InTe₂ in #164, (001) biaxial strain, ε = +2%
functional: DFT-PBE
strain normal to the (001) plane: -2.296 %

ordered Hf₀.₄Zr₀.₆O₂ in #139, (001) biaxial strain, ε = +2%
functional: DFT-PBEsol
strain normal to the (001) plane: -0.714 %

V2Al in P42/mnm, -2.4% biaxial strain in the (001) plane
functional: DFT-PBE
strain normal to the (001) plane: 1.981 %

gamma-titanium monohydride in #131, (001) biaxial strain, ε = -1.2%
functional: DFT (r2SCAN)
strain normal to the (001) plane: 1.092 %

ordered Ba₀.₅Sr₀.₅HfO₃ in #123, (001) biaxial strain, ε = +0.75%
functional: DFT-PBEsol
strain normal to the (001) plane: -0.325 %

NiK₂O₂ in #139, (001) biaxial strain, ε = -2.4%
functional: DFT-PBEsol
strain normal to the (001) plane: 1.236 %

Ni₂HfCaC₂ in #115, (001) biaxial strain, ε = -2%
functional: DFT (LDA)
strain normal to the (001) plane: 1.206 %

CuNiRh in #107, (001) biaxial strain, ε = +2%
functional: DFT-PBE
remark: doubtful
strain normal to the (001) plane: -3.119 %

beryllia (BeO) in #136, (001) biaxial strain, ε = +1%
functional: DFT-PBEsol
strain normal to the (001) plane: -0.477 %

Fe3Ni5Zn2 in P4/mmm, -0.75% biaxial strain in the (001) plane
functional: DFT-PBE
strain normal to the (001) plane: 0.903 %

MgCdPb2O4 in I4mm, +0.8% biaxial strain in the (001) plane
functional: r²SCAN+rVV10
strain normal to the (001) plane: -0.929 %

ZrNbCN in P4/mmm, -0.5% biaxial strain in the (001) plane
functional: DFT-PBEsol
strain normal to the (001) plane: 0.148 %

ordered Mg₀.₅Hg₀.₅I₂ in #115, (001) biaxial strain, ε = -1.5%
functional: PBE+D3(BJ)
strain normal to the (001) plane: 1.928 %

Cu₂OSe in #115, (001) biaxial strain, ε = -0.8%
functional: DFT-PBE
strain normal to the (001) plane: 0.677 %

SnCO4 in I-4, +2.4% biaxial strain in the (001) plane
functional: DFT-PBE
strain normal to the (001) plane: -3.764 %

Cu4SbAs in P4mm, +2.25% biaxial strain in the (001) plane
functional: DFT-PBE
remark: doubtful
strain normal to the (001) plane: -1.994 %